Q: What does r2SCAN+rVV10 give for the band of the umbrella of CH3 bonded to C (mixed with the wag of CH2 bonded to C and N; 2 modes per cell) at the reacting site before the step (O)2Hf(NEtMe)2* + H2O → (O)2Hf(NEtMe)(OH)* + HNEtMe (earlier: Hf(NEtMe)4 binds at O-H and loses NEtMe as HNEtMe, then the grafted group loses NEtMe as HNEtMe to another O-H) on amorphous SiO₂ surface with 4.1 OH groups per nm² (computational cell 1.5 nm² in area) (remark: not checked against measurements; one small patch, and a learned potential made the glass)?
A: The surface-normal component of the infrared intensity per cell is 6.9 km/mol.

Task: estimate the PBEsol result for the band of the rock of CH3 bonded to C (the 2nd highest in wavenumber of 5 such; 4 modes per cell) at the reacting site after the step Si-H* + Mo(NtBu)2(NMe2)2 → Si-Mo(NtBu)2(NMe2)* + HNMe2 on H–Si(100)(2×1) with one Si–H bond per dimer atom (computational cell 1.2 nm² in area) (remark: not checked against measurements; the product may have lower forms; rough, from few k-points).
Answer: IR intensity per cell summed over both in-plane directions 3.8 km/mol